Simulation summary

- Pt2Si [I4/mmm], at 300 K: DFT-r2SCAN median group speed of heat-carrying modes in the direction of best heat conduction 1.7 km/s, median relaxation time τ of the heat carriers in the direction of maximum thermal conductivity 14 ps
- Rb2Se2O7 [#15]: DFT-r2SCAN (remark: without LO-TO splitting) highest Γ-point phonon frequency 958 cm^-1
- PbBiO(PO4) [#2], T/K = 300: DFT-r2SCAN lattice thermal conductivity 1.3 W m-1 K-1, lattice thermal conductivity κ_pure of isotopically pure material 1.3 W m-1 K-1, lattice thermal conductivity of a polycrystal with 100 nm grains 1.1 W m-1 K-1, phonon thermal diffusivity 0.66 mm²/s, CV 2.02 MJ/(m³ K), heat-capacity-weighted anharmonic linewidth (% of frequency) 5.6
- niobium monoarsenide [#109], inner-shell 3d electrons of Nb atoms, reference: niobium, in space group 229: DFT-r2SCAN binding energy relative to the Fermi level 203.44 eV, core-level binding energy shift 1.14 eV, initial-state core-level shift 1.20 eV, core-hole screening contribution to the binding energy shift -0.06 eV